Computed values

Formula; Case; Theory; ²⁷Al quadrupolar coupling constant [MHz]; Spin density integrated over the atom's Voronoi cell [electrons]
w-AlN; Y_Al-Mg_Al, charge 0, spin 1/2, about Cs symmetry, nucleus: Al with 4 N at 1.85 to 1.88 Å, 1.87 Å from the atom with the most spin, mean of 2 alike; PBEsol on HSE06 geometries; -4.45; -0.001